With LAK on r2SCAN+rVV10 geometries, we obtain for 2H-MoSe$_2$ (space group P63/mmc) with V replacing 4.17% of the Mo atoms (6.7×10²⁰ cm⁻³) (bulk layered crystal, periodic array of neutral dopants, at the undoped r2SCAN+rVV10 lattice, no spin-orbit coupling) (remark: not checked against measurements) an undoped-host energy of the conduction valley 0.25 of the way from K toward H, measured from the CBM of 0.172 eV, a change on doping in the energy of the conduction valley at 0.25 of the way from K to H relative to the band edge of -0.021 eV, an energy of the K valence-band valley below the valence-band maximum in the undoped host of 0.315 eV and a Δ(E$_{VBM}$ − E_K) of the valence valley at K on doping of -0.061 eV.

With r2SCAN on r2SCAN+rVV10 geometries, we obtain for 2H-WS$_2$ (space group P63/mmc) with Se replacing 2.08% of the S atoms (7.7×10²⁰ cm⁻³) (bulk layered crystal, periodic array of neutral dopants, at the undoped r2SCAN+rVV10 lattice, no spin-orbit coupling) (remark: not checked against measurements) an undoped-host energy of the conduction valley 0.25 of the way from K toward H, measured from the CBM of 0.168 eV and a change on doping in the energy of the conduction valley at 0.25 of the way from K to H relative to the band edge of 0.022 eV.